Calculated properties

Calculations on an atomically thin sheet of HfPtS₄ [P2/m] (3 layers) with LDA (VWN) (remark: doubtful: the cells may differ in a second way, such as a distortion that only some of them made, so their differences needn't come from the stated change) yield an effective mass of electrons of 0.42 mₑ.
Calculations on Ti₃Cr₃C₂N₄ [P3m1] with MACE-MPA-0 (machine-learned potential) yield a heat of formation of -0.89 eV atom⁻¹.
Calculations on Ga₆TeSe₃S₂ [Cm] with PBE+D3(BJ) yield an effective mass of electrons of 0.14 mₑ.
Calculations on a neutral Ta-site vacancy (site 1 of 2) in ZrTa₄C₅ [C2/m] (30-atom cell) with r2SCAN yield a mean outward NN displacement Δr around the defect of 0.087 Å and a maximum host-atom displacement of 0.140 Å.